Simulation summary

α-cristobalite SiO2(101) at a hydroxyl coverage of 4.9 nm⁻² (one OH per silanol Si), reaction O-Si(SiCl3)Cl2* + glycol → O-Si(SiCl3)Cl(OCH2CH2OH)* + HCl (co-reactant's ligand exchange; following O-H* + Si2Cl6 → O-Si(SiCl3)Cl2* + HCl; the grafted Si is bonded to one O of the surface; SiCl3 = trichlorosilyl), 1.63 nm² cell
functional: RPBE//r2SCAN+rVV10
remark: r2SCAN+rVV10 missed its lab check on barriers; a higher saddle may lie on the way
transition-state energy above the adsorbed reactants: 0.79 eV
TS energy relative to isolated reactants: 0.71 eV
reverse activation energy relative to the adsorbed products: 0.86 eV
overall kinetic barrier (largest E_later − E_earlier over all pairs of states, counting desorption): 0.79 eV